| Formula | Symmetry | System | Theory | Remark | Result |
|---|---|---|---|---|---|
| alpha-quartz SiO2 | P3221 | Na interstitial (Na_i), net magnetization 1 μB (q = 0), 0 μB (q = -1), metastable geometry for q = 0 | DFT-r2SCAN | one charge is never the lowest (negative U); such values missed their lab check | relaxation energy (charge 0, from the geometry of charge -1) 2.56 eV; relaxation energy (charge -1, from the geometry of charge 0) 2.23 eV |
| (Y, Ta) co-doped monoclinic HfO2 (P21/c) with 3.12% Y and 3.12% Ta on the cation sites | - | cell and ions relaxed to zero stress, single Hf30YTaO64 SQS cell | DFT-r2SCAN | not checked against measurements | mean optical permittivity 4.56 |
| the reaction Zn(C2H5)2* → Zn(C2H5)* + C2H5* on Rh(111) precovered with 6.0 Cl per nm² | - | 1.01 nm² cell | harmonic transition-state theory on r2SCAN+rVV10//rev-vdW-DF2 | the same calculation in rev-vdW-DF2 missed its lab check on clean surfaces' barriers; any barrier to entering the layer is left out; the slab's lower magnetic state isn't used; may be too fast, as any rise to the separated fragments isn't counted | log10 of the reaction probability per collision from the gas (300 °C, if the layer doesn't block it) 0.0 |
| Y-doped layered hexagonal GaN (8.33% of cation sites, layers held flat) | - | wz (0001) in-plane lattice, ε_∥ = -1%, 1 SQS, Ga44Y4N48 | DFT-r2SCAN | the same calculation in HSE06 missed its lab check | calculated band gap (counting any defect levels) 2.3 eV |
| Si(NH2)3–NHCH3 + H3O⁺(aq) (Si–N acid hydrolysis, SiCN cluster model) | - | 3 additional explicit water molecules, 1 M etchant, associative mechanism | ωB97M-V/C-PCM//B3LYP-D4 | this method missed its lab check; probably overstates the barrier, as another protonated group would leave first; ωB97M-V's Si-N barriers are far below those from measured etch rates | Gibbs energy barrier at 25 °C (largest rise from the reactants or any minimum reached first) 38.8 kJ/mol; log10 of the Eyring rate per bond in s⁻¹ (25 °C, 1 mol/L of etchant) 6.0 |
| amorphous In2O3 | - | O atom (bonded to 4 In at 2.11 to 2.36 Å), quenched, defect-free, sample ID 4 | LAK on r2SCAN geometries | such values missed their lab check; a learned potential made the glass | quadrupole coupling C_Q of ¹⁷O -1.72 MHz |
| gaseous W(CF3)F5 | - | name: pentafluoro(trifluoromethyl)tungsten | B2GP-PLYP-D3(BJ)//ωB97X-D3(BJ) | not checked against measurements | vertical ionization energy 12.17 eV; adiabatic ionization energy (the cation is rearranged) 9.34 eV; vertical electron affinity 2.70 eV; adiabatic electron affinity 3.68 eV; anion vertical detachment energy 4.23 eV |
| Ru (0001), bare | - | reaction Hf(NMe2)4 → Hf(NMe2)3* + NMe2* (Hf(NMe2)4 = tetrakis(dimethylamido)hafnium) at a full inhibitor layer of 2,2,6,6-tetramethyl-3,5-heptanedione (enol) (bound by Hthd → C11H19O2* + ½ H2; 1.9 per nm²), 1.57 nm² supercell, gas pressure 10 Pa | transition-state theory on r2SCAN+rVV10 | not checked against measurements; from a constrained structure, not a true saddle; the final products' energy is unknown; with estimated vibrations | log10 of the net rate per site in s⁻¹, ignoring competing reactions (150 °C) -55.7; log10 of the net rate per site in s⁻¹, ignoring competing reactions (250 °C) -46.3; log10 of the net rate per site in s⁻¹, ignoring competing reactions (350 °C) -39.9 |
| zinc-blende GaP | F-43m | As on Ga's site, neutral | DFT-r2SCAN | - | distance from As to P (the 4 nearest P) 2.51 Å; stretching force constant between As and P (the 4 nearest P) 3.7 eV/Å² |
| tetragonal (P42/nmc) Hf0.5Zr0.5O2 | - | clamped to the polar phase's (111) plane at -3% biaxial strain, in its own lowest orientation, one quasi-random Hf16Zr16O64 cell | r2SCAN+rVV10 | not checked against measurements; the tetragonal cell is distorted, and is tetragonal only on average | mean optical permittivity 4.70 |
| Zr-substitutional Ta in freestanding ML 1T-ZrS2 | - | - | dielectric-dependent range-separated hybrid r2SCAN | a charge is only barely stable; such values missed their lab check | transition level above valence band (-1/-2) 2.80 eV; transition level below conduction band (-1/-2) 0.06 eV; transition level relative to the vacuum level (-1/-2) -4.71 eV |
| GaAs | - | defect pair of a Si-on-As substitution and a H interstitial (Si_As–H_i), charge 0, nearly C3v symmetry, local vibrational mode: the highest of 6, mainly a stretch of Si-H | HSE06 at r2SCAN's lattice | rough, as the stretch pulls hard on its neighbours | harmonic wavenumber (64-site cell, one k-point) 2179 cm-1 |
| isolated neutral Mg–Ir atom pair | - | lowest electronic state found, head-on collision, vs. center-of-mass energy | scalar-relativistic ωB97M-V | not checked against measurements | distance of closest approach (at 300 eV) 0.778 Å; distance of closest approach (at 1000 eV) 0.549 Å; distance of closest approach (at 3000 eV) 0.380 Å |
| Hf0.5Zr0.5O2 (Pca2₁) doped with Ce at 6.25% of the cation sublattice | - | (001) thin film under -1% biaxial strain, one quasirandom Hf15Zr15Ce2O64 supercell | DFT (LDA) | not checked against measurements | calculated band gap (counting any defect levels) 2.2 eV |
| amorphous Ga-Zn mixed oxide with a molar Ga-to-Zn ratio of 1:1 | - | O atom (bonded to 1 Ga and 3 Zn; 3.68 Å from the defect) at an O vacancy holding one H (charge -1; as H on metal; the missing O was bonded to 1 Ga and 3 Zn; nearest metals Ga at 1.5 Å, Zn at 1.7 Å, Zn at 1.8 Å, Zn at 2.0 Å and Ga at 3.3 Å) | DFT-r2SCAN | such values missed their lab check; a learned potential made the glass; metals trap two of the electrons, and in HSE06 such forms are almost never as stable as charge +1 | quadrupole coupling C_Q of ¹⁷O 1.70 MHz; field-gradient asymmetry η 0.84 |
| 6-cation-layer unsupported (001) slab of anatase TiO2 (space group I41/amd) | - | 2×2 supercell, 3 HF adsorbed on each surface per 57 Å² cell | r2SCAN+rVV10 | not checked against measurements | spacing between cation layers 1 and 2 (counted from the surface, mean of both faces) 2.367 Å; spacing between cation layers 2 and 3 (counted from the surface, mean of both faces) 2.380 Å; spacing between cation layers 3 and 4 (counted from the surface, mean of both faces) 2.384 Å |
| Pca2_1 HfO2 (110) slab in vacuum (8 cation layers) | - | unpassivated film, in-plane lattice biaxially strained by -1.5%, c is the polar axis | r2SCAN+rVV10 | not checked against measurements | spacing between cation layers 1 and 2 (counted from the surface, mean of both faces) 1.342 Å; spacing between cation layers 2 and 3 (counted from the surface, mean of both faces) 2.201 Å; spacing between cation layers 3 and 4 (counted from the surface, mean of both faces) 1.523 Å; spacing between cation layers 4 and 5 (counted from the surface, mean of both faces) 2.110 Å |
| gas-phase reaction Rh(Me-amd)(C2H4)2 + NH3 → Rh(NH2)(C2H4)2 + HMe-amd | - | Me-amd: N,N'-dimethylacetamidinato | ωB97M(2)//PBE0-D3(BJ) | not checked against measurements; the saddle lies below the separated products; the barrier from the reactants' complex may be much higher | activation enthalpy at 298 K (one step, from separated reactants) 3.9 kJ/mol |
| wurtzite BeO | P63mc | Ge on Be's site, charge +2 | DFT-r2SCAN | - | on-site force constant of Ge (softest direction) 39.3 eV/Å²; on-site force constant of Ge (intermediate direction) 45.3 eV/Å²; on-site force constant of Ge (stiffest direction) 45.3 eV/Å² |
| gaseous Ta(NH2)2 | - | name: diamidotantalum | binary-encounter-Bethe (BEB) theory on Hartree-Fock orbitals with an ωB97M-V threshold | not checked against measurements; Hartree-Fock's electronic state may differ from DFT's | electron-impact ionization rate coefficient (Maxwellian electrons, kT = 2 eV) 1.4e-15 m³/s; electron-impact ionization rate coefficient (Maxwellian electrons, kT = 3 eV) 6.6e-15 m³/s; electron-impact ionization rate coefficient (Maxwellian electrons, kT = 5 eV) 2.7e-14 m³/s; electron-impact ionization rate coefficient (Maxwellian electrons, kT = 10 eV) 1e-13 m³/s |
| H-transfer step from adsorbed CHNC(CH3)NC to the Co(0001) surface, CHNC(CH3)NC* → CNC(CH3)NC* + H* | - | - | rev-vdW-DF2 | not checked against measurements | reaction energy (each species adsorbed separately) -0.55 eV |
| F-covered AlN(0001) (3 F per 4 topmost Al) | - | surface Al atom (bonded to 3 N and F; 1.9 Å below the adsorbate-free surface's top heavy atom; one of 2 alike) beside reacted SiCl4 (split into Cl3Si (on F) and Cl (on Al)), surface coverage 1.00 nm⁻² | r2SCAN on r2SCAN+rVV10 geometries | the slab has an unscreened polarization field; other products may be lower | Bader charge of Al (ground state) 2.42 e; Bader charge of Al (with the core hole, counting its charge) 2.73 e; range of the initial-state Al 2p3/2 shifts over the like atoms (highest less lowest) 0.08 eV |
| zinc blende GeSi | - | Se-on-Ge substitution (SeGe) | r2SCAN with HSE06 band edges | unreliable, as a larger cell changes the relaxation energy greatly | mean phonon energy (electron capture at charge +2) 35 meV |
| amorphous Al2O3 with 7.2 OH per nm² | - | reaction O-H* + butanal → O-(butanal·H)*, 1.11 nm² cell, gas at 10 Pa | transition-state theory on r2SCAN+rVV10 | this method missed its lab check on sticking probabilities; includes a surface proton's move; one patch of a glass that a learned potential made; other bonds change too; the product can fall back, so it assumes a further step that takes 1 s; the slab has a lower form; with estimated vibrations | log10 of the net rate per site in s⁻¹, ignoring competing reactions (150 °C) -12.4; log10 of the net rate per site in s⁻¹, ignoring competing reactions (250 °C) -12.8; log10 of the net rate per site in s⁻¹, ignoring competing reactions (350 °C) -13.1; log10 of the net rate per site in s⁻¹, ignoring competing reactions (450 °C) -13.4 |